Computed values

Within HISS, P on O's site in monoclinic HfO2 (space group P21/c) (on the O site with 4 Hf neighbours at a mean 2.20 Å, net spin 0 μB at charge +3 and 1 μB at charge +2, in a metastable form at charge +2) (remark: it has rearranged away from the named sites; one charge is never the lowest (negative U); the host also self-traps holes; such values missed their lab check) is found to have an Eem for hole capture at q = +2 (vertical, if radiative) of 3.90 eV and a vertical excitation energy from the VBM to the defect level, initial charge state +3 of 6.29 eV.
P on O's site in alpha-quartz SiO2 (space group P3221) (net spin 1 μB at charge +4 and 0 μB at charge +3, in a metastable form at charge +4) was studied in HISS (remark: it has rearranged away from the named sites; one charge is never the lowest (negative U); an unsure charge correction; such values missed their lab check), where its vertical emission energy for recombination of a conduction band electron with the defect in charge state +4 equals 4.80 eV and its vertical excitation energy from the VBM to the defect level, initial charge state +4 equals 4.17 eV.
Within HISS, a substitutional Au impurity at the Si site in beta-silicon nitride (N↑ − N↓ equivalent to 0 μB at q = -1 and 1 μB at q = -2, higher-lying local minimum at q = -2) (remark: the spin is unsure; a lower electronic state was found; such values missed their lab check) is found to have a vertical emission energy for recombination of a conduction band electron with the defect in charge state -1 of 3.16 eV, an E_abs for electron photoemission to the conduction band from q = -2 (vertical) of 4.88 eV, an Eem for hole capture at q = -2 (vertical, if radiative) of 1.74 eV and a vertical excitation energy from the VBM to the defect level, initial charge state -1 of 3.47 eV.
Within HISS, a Sn substitutional next to a Si vacancy in diamond cubic silicon (spin-polarized, total moment 2 μB at charge state 0 and 1 μB at charge state -1) (remark: it has rearranged away from the named sites; the spin is unsure; such values missed their lab check) is found to have a vertical emission energy for recombination of a conduction band electron with the defect in charge state 0 of 0.32 eV, an E_abs for electron photoemission to the conduction band from q = -1 (vertical) of 0.58 eV, an Eem for hole capture at q = -1 (vertical, if radiative) of 0.84 eV and a vertical excitation energy from the VBM to the defect level, initial charge state 0 of 1.10 eV.
Within HISS, Mo on Zr's site in monoclinic ZrO2 (space group P21/c) (net spin 0 μB at charge +2 and 1 μB at charge +1) (remark: the host also self-traps holes; such values missed their lab check) is found to have an Eem for hole capture at q = +1 (vertical, if radiative) of 1.31 eV and a vertical excitation energy from the VBM to the defect level, initial charge state +2 of 3.39 eV.
Within r2SCAN, Li on Ga's site next to interstitial H in wurtzite GaN (space group P63mc) (net spin 1 μB at charge 0 and 0 μB at charge -1) (remark: such energies were too low in their lab check) is found to have a vertical emission energy for recombination of a conduction band electron with the defect in charge state 0 of 1.93 eV and a vertical excitation energy from the VBM to the defect level, initial charge state 0 of 0.44 eV.
Interstitial C in wurtzite AlN (space group P63mc) (net spin 0 μB at charge +2 and 1 μB at charge +1, in a metastable form at charge +2) was studied in HISS (remark: such values missed their lab check), where its vertical emission energy for recombination of a conduction band electron with the defect in charge state +2 equals 2.49 eV, its E_abs for electron photoemission to the conduction band from q = +1 (vertical) equals 5.69 eV, its Eem for hole capture at q = +1 (vertical, if radiative) equals 0.93 eV and its vertical excitation energy from the VBM to the defect level, initial charge state +2 equals 4.13 eV.
Within HSE06, a missing C atom next to a missing Si atom in 4H-silicon carbide (space group P6_3mc) (at the hexagonal Si site and the quasi-cubic C site, total magnetic moment 2 μB (charge 0) and 1 μB (charge -1), metastable state of charge -1) (remark: the spin is unsure; such energies were too low in their lab check) is found to have a vertical emission energy for recombination of a conduction band electron with the defect in charge state 0 of 0.79 eV, an E_abs for electron photoemission to the conduction band from q = -1 (vertical) of 1.47 eV, an Eem for hole capture at q = -1 (vertical, if radiative) of 1.67 eV and a vertical excitation energy from the VBM to the defect level, initial charge state 0 of 2.35 eV.